First-principles data

At the r2SCAN level, the (010) surface of Ba2Zn2PAsO (Cm) (4.0 Å film) shows an electron affinity (EA) of 2.29 eV.
At the HSEsol+SOC level, the (110) surface of Sc2HfCu (P4/mmm) (4.4 Å film) shows a theoretical energy gap of 0.00 eV.
According to HSE06, MgBe₃Po₄ (P-43m) has a theoretical energy gap of 2.01 eV.
At the rVV10 level, an ultrathin sheet of Sb₂STe₂ (Pm) (1 layer) (remark: doubtful) shows an ionization potential of 5.52 eV.
According to PBEsol, Rh substituting for Ti in rhombohedral BaTiO3 (R3m) (1 in 7) has a cell parameter a of 5.613 Å, a c of 6.879 Å, an average of the 6 shortest interatomic distances from the doping site of 2.004 Å and a relative change in mean atomic volume of -1.429 %.
At the SOGGA level, SrTcO₃ (C2/m) shows a harmonic average of the effective mass of holes over crystal directions of 2.109 m0.
At the r²SCAN+D3(BJ)+SOC level, a neutral Sc-on-Sb antisite in Sc10Sb3As3 (P-62m) (32-atom cell, from the pure elements) (remark: doubtful: it includes the strain energy of another functional's geometry) shows a ΔEf of 3.80 eV.
At the HSE06 level, HfTa3Mn8 (P3m1) (remark: doubtful) shows a heat of formation of 0.35 eV per atom.
According to HSE06, a film with its surfaces parallel to the (101) planes of SrNi₂Ga₂ (about 12 Å thick (on the ordered crystal's own axes), with In for the outermost Ga) (remark: doubtful) has a mean density of states in a window of roughly ±0.2 eV centred on EF of 0.378 states/eV per atom.
At the LDA level, the Cs₅CuSb₂ (11-20) surface (R-3m) (9.5 Å film) shows an ionization potential of 2.42 eV.
According to PET-OMat-S (machine-learned potential), AgAlS₂ (Pna2₁) has a heat of formation of -0.77 eV per atom.
According to r²SCAN+rVV10, Mo7WCr (Fmm2) has a mean density of states in a window of roughly ±0.4 eV centred on EF of 0.602 states/eV per atom and a mixing energy relative to Mo₈Cr and W₈Cr in the I4/mmm structure of -0.525 meV/atom.
According to PET-OMAD-S (machine-learned potential), AuCu8 (I4/mmm) has a second-order elastic constant C44 of 74.22 GPa, a ν_VRH of 0.356, a polycrystalline longitudinal sound velocity of 4.477 km/s, a vt (polycrystal) of 2.119 km/s and a Debye temperature from elastic constants of 310.1 K.
At the PBEsol+DMFT level, L12-ordered Fe₃Pt shows a maximum PM-phase persistent d-shell moment of 1.904 μB, a largest instantaneous d-shell magnetic moment of 2.459 μB and a quasiparticle mass enhancement of 4.325.
According to PBEsol, the Heusler UNi₂Sn (110) surface (4.5 Å film) has a specific surface energy of 1.54 J/m².
According to vdW-DF3-opt2, the Cu₂O (100) surface (Cmcm) (7.4 Å film) (remark: doubtful: it includes the strain energy of another functional's geometry) has a specific surface energy of 0.53 J/m².
According to PET-MAD-S 1.6 (machine-learned potential), the (010) surface of SrZn2F6 (C2/m) (8.0 Å film) has a specific surface energy of 0.50 J/m².
At the WC level, the Fe₂O₃ (0001) surface (R-3c) (6.6 Å film) shows a total magnetic moment per atom of 0.93 μB per atom.
According to PBEsol, BaSrSn3O8 (Cm) has a harmonic average of the effective mass of holes over crystal directions of 2.559 m0, a median photon energy of the optical transitions of 8.490 eV and a mixing energy relative to Ba₂Sn₃O₈ and Sr₂Sn₃O₈ in the C2/m structure of 6.233 meV/atom.
According to MS1, an Y-on-Pb substitution in rocksalt PbSe (1 in 16) (remark: doubtful: it includes the strain energy of another functional's geometry) has an energy of substitution of -2.98 eV.
According to SCAN, Os2AlInO8 (P-1) (remark: doubtful: it includes the strain energy of another functional's geometry) has a mixing energy relative to OsAlO₄ and OsInO₄ in the P21/c structure of 15.96 meV/atom.
At the r²SCAN+SOC level, the TaPt₂ (110) surface (I4/mmm) (9.5 Å film) shows a WF of 4.99 eV.
At the HSE06 level, a Ni-on-Cr substitution in CrCuAl₂ (P4/mmm) (1 in 8) shows a mean density of states in a window of roughly ±0.4 eV centred on EF of 0.294 states/eV per atom, a spin polarisation near the Fermi level of -5.22 %, a total magnetization of the cell of 24.38 μB and a max. atomic spin moment ms of 3.624 μB.
At the PET-MAD-S 1.6 (machine-learned potential) level, a neutral Al vacancy in LaScAl₂ (Fm-3m) (64-atom cell, from the pure elements) shows a ΔEf of 0.27 eV.